Calculated properties

| crystal | symmetry | functional | result |
|---|---|---|---|
| anti-CdI2-type Ti2O | P-3m1 | r2SCAN | imaginary part of the dielectric constant due to interband transitions at 3 eV 13; imaginary part of the dielectric constant due to interband transitions at 5 eV 6.4 |
| Cu4GaTe5 | R3m | r2SCAN+rVV10 | imaginary part of the dielectric constant due to interband transitions at 3 eV 3.7; imaginary part of the dielectric constant due to interband transitions at 5 eV 12 |
| YScTeSe | R3m | r2SCAN | imaginary part of the dielectric constant due to interband transitions at 3 eV 5.7; imaginary part of the dielectric constant due to interband transitions at 5 eV 7.3 |
| ordered Ta0.2Nb0.8C | No. 71 | r2SCAN | imaginary part of the dielectric constant due to interband transitions at 3 eV 8.2; imaginary part of the dielectric constant due to interband transitions at 5 eV 13 |
| Ti2NbV2B6 | No. 65 | r2SCAN | imaginary part of the dielectric constant due to interband transitions at 3 eV 18; imaginary part of the dielectric constant due to interband transitions at 5 eV 10 |
| Tb3Cu4Sn4 | No. 71 | r2SCAN | imaginary part of the dielectric constant due to interband transitions at 0.5 eV 32; imaginary part of the dielectric constant due to interband transitions at 0.75 eV 23; imaginary part of the dielectric constant due to interband transitions at 1 eV 18; imaginary part of the dielectric constant due to interband transitions at 1.25 eV 18; imaginary part of the dielectric constant due to interband transitions at 1.5 eV 24; imaginary part of the dielectric constant due to interband transitions at 2 eV 16 |
| Hf3RhO | No. 63 | r2SCAN | imaginary part of the dielectric constant due to interband transitions at 3 eV 11; imaginary part of the dielectric constant due to interband transitions at 5 eV 9.2 |
| Y2Ta2C3 | C2/m | r2SCAN | imaginary part of the dielectric constant due to interband transitions at 3 eV 8.2; imaginary part of the dielectric constant due to interband transitions at 5 eV 7.0 |